Simulation summary

Compound	Case	Functional	Remark	q_Bader(ads) [e]	Work function change upon adsorption, ΔΦ [eV]	Highest-frequency harmonic mode of the adsorbate [cm^-1]
SiH2Cl* on CsCl-structured RuSi(110), Ru/Si-terminated, precovered with 12.3 O nm⁻²	0.97 nm² cell	rev-vdW-DF2	the surface itself rearranges; the layer rearranges into a lower form than its reference; the search may have missed a lower arrangement of the layer; may include a further rebuilding of the surface	0.12	0.10	2145